Q: What does LAK on r2SCAN geometries give for an O atom (neighbours Ga at 1.81 Å (which has 4 O), Zn at 1.88 Å (4 O), Ga at 1.88 Å (3 O); 2.51 Å from the defect) at an O vacancy with one H 3.0 Å away (charge 0; as H on metal; the missing O was bonded to 2 Ga and 2 Zn; the metals nearest to the vacant site are Ga at 1.9 Å, Zn at 2.1 Å, Ga at 2.1 Å, Zn at 3.2 Å and Ga at 3.2 Å) in amorphous Ga-Zn oxide (Ga:Zn = 2:1) (remark: not checked against measurements; a learned potential made the glass; this form is never the stable one in HSE06)?
A: The A$_{iso}$(¹⁷O) is -23.8 MHz, the principal ¹⁷O HFCC (smallest in magnitude) is -16.8 MHz, the ¹⁷O hyperfine coupling A$_{yy}$ (intermediate-magnitude principal value) is -17.0 MHz and the ¹⁷O HFC tensor principal value of greatest magnitude is -37.6 MHz.